First-principles data

With r2SCAN+U, we obtain for Ca₂O₃V [C2/m, No. 12] a heat of formation of -2.89 eV per atom. With r²SCAN, we obtain for Au₃Ca₂ [Immm, No. 71] a net magnetization of 0.00 Bohr magnetons per atom. With r2SCAN+rVV10, we obtain for YPt2Si2 [P4/nmm] a volume of 17.0 A^3/atom. Calculations on InTeTm₂ [Cmcm, No. 63] with r2SCAN+rVV10 yield a K0 of 71 GPa. With r²SCAN, we obtain for InMg₂O₆Sb [R3, No. 146] a shear modulus G of 88 GPa and an E-modulus of 224 GPa. With the study of a defect (r2SCAN+rVV10, against HSE06's band edges), we obtain for Cl in an interstitial position in wurtzite AsIn [P6₃mc, No. 186] a defect formation energy for a midgap Fermi level, minimized over the allowed atomic chemical potentials of 2.08 eV and an interstitial formation energy at mid-gap (elemental reference) of 0.37 eV. Calculations on the (100) surface of Cu₂Se₂SiTe₂Zn [C2, No. 5] with r2SCAN+rVV10 yield an ionization energy of 4.75 eV. Calculations on AlPtY [Pnma, No. 62] with r²SCAN yield an average energy of a set of vacancies of 1.82 eV. With r²SCAN, we obtain for BaNaSn [Imm2, No. 44] a volume of 35.2 A^3/atom. With r²SCAN, we obtain for TiWSi [P-62m] a net magnetization of 0.00 Bohr magnetons per atom. Calculations on the (100) surface of Ga₂Mn₃O₈ [C2/m, No. 12] with r2SCAN+U (remark: with the H2O split) yield an adsorption energy of H₂O at a cation site of -1.44 eV and an E_ads(H₂O) − E_ads(NH₃) on a metal or metalloid ion of 0.13 eV. Calculations on AsCuIn₂Te₂ [I-4m2, No. 119] with r2SCAN+rVV10 yield a CB to CB+1 separation ΔE at the CBM k-point of 1.45 eV, a closest approach in energy of the top valence band to the next lower band around the VBM of 0.00 eV, a smallest principal effective mass of holes of 0.44 m0, a largest principal effective mass of holes of 0.56 m0, an absolute VBM offset between spin channels of 0.00 eV and a splitting between the top two valence bands at the VBM of 0.00 eV. With r²SCAN, we obtain for the (10-10) surface of Lu8Y7CrO24 [P-3m1] a surface energy σ of 1.15 J m-2. With r²SCAN, we obtain for the (10-13) surface of AuZn₅ [P-62m, No. 189] a surface energy σ of 0.92 J m-2. Calculations on AlSe [R3m, No. 160] with r²SCAN yield a calculated density of 3.38 g/cm^3, an energy relative to competing phases of 2 meV/atom and an E_coh of 3.90 eV per atom. Calculations on the (210) surface of Cr₃GeN [P-42₁m, No. 113] with GGA-PBEsol yield a surface energy σ of 2.22 J m-2. With the study of a defect (r2SCAN, against HSE06's band edges, with one trapped carrier's self-interaction removed), we obtain for Sc-site Mg in O₆RhSc₃ [R-3, No. 148] a defect formation energy for a midgap Fermi level, minimized over the allowed atomic chemical potentials of -0.31 eV and a formation energy of the defect on its preferred site (Fermi level at midgap, most favourable chemical potentials) of -0.31 eV. With r²SCAN, we obtain for ramsdellite-type O₂Ti (NM calculation) a calculated VBM–CBM gap of 2.95 eV. When O2Ti (phase not stated) is measured, the band gap is 3.12 eV (300 K). With r²SCAN, we obtain for BiF₃ [Pnma, No. 62] a calculated density of 7.94 g/cm^3, an energy relative to competing phases of -314 meV/atom and an E_coh of 3.84 eV per atom. In experiments on BiF3 (phase not stated), the density is 8.25 g/cm³ (293 K) and the cohesive energy is 3.47 eV per atom (heats of formation). With r²SCAN, we obtain for the (10-11) surface of Dy5Ge3C [P63/mcm] a surface energy σ of 1.18 J m-2. With r2SCAN+U, we obtain for MoO₆Sc₃ [Ia-3, No. 206] a calculated Eg (direct) of 2.90 eV. Calculations on BiNZr₃ [Pm-3m, No. 221] with r²SCAN yield a max. atomic moment of 0.30 μB, a saturation magnetization of 0.30 T, a magnitude of the spin polarization at the Fermi level of 4 % and an energy advantage of parallel spin alignment over the best alternative arrangement of 31 meV per magnetic atom. Calculations on ilmenite-type O₃TiZn [R-3, No. 148] with r2SCAN for the defects, against the other code's G0W0 band edges yield a p-type pinning level above the G0W0 valence band edge of 2.22 eV and an n-type doping limit below the G0W0 CBM of 0.83 eV. With HSE06, as a correction to r2SCAN+rVV10, we obtain for the (100) surface of BiInSe [Pnma] (atoms: as cut) a HSE06 ionisation potential (IP) of 5.07 eV and an electron affinity χ calculated with HSE06 of 4.04 eV. Calculations on FeGa₂Mn₃ [Cm, No. 8] with r²SCAN yield a calculated density of 7.27 g/cm^3, an energy relative to competing phases of 51 meV/atom, an E_coh of 3.47 eV per atom and a DOS(EF) of 0.64 per eV per atom. With HSE, we obtain for O₂₈Si₈Ti₇Y [C2, No. 5] a net magnetization of 0.02 Bohr magnetons per atom. With r²SCAN, we obtain for C at infinite dilution in MgN₃Ta₂ [P6₃/mcm, No. 193] a heat of solution of carbon on the nitrogen sublattice of -0.69 eV, a solution energy of C on the N site at saturation of 0.38 eV and a C_N defect relaxation volume ΔV_rel of 2.1 Å3. With r²SCAN, we obtain for the (001) surface of Y7CuIn8Te16 [Cm] (remark: perhaps lowered by a distortion) a surface energy σ of 0.27 J m-2. Calculations on a neutral O-site vacancy in GaIrO₆Sr [P312, No. 149] (under oxygen-rich conditions) with r²SCAN yield a formation energy of 0.65 eV. With the RPA on formation and cohesion (on r2SCAN's orbitals), we obtain for NZr₄ [Cmce, No. 64] (remark: from hcp Zr) a formation energy in the random phase approximation of -0.78 eV per atom. Calculations on Co6AlSi [P4/mmm] with r²SCAN yield a calculated VBM–CBM gap of 0.00 eV. With r2SCAN+rVV10, we obtain for Ag₈Cd₄SSe₈Si₄Te₇ [P1, No. 1] a shear modulus G of 14 GPa and an E-modulus of 37 GPa.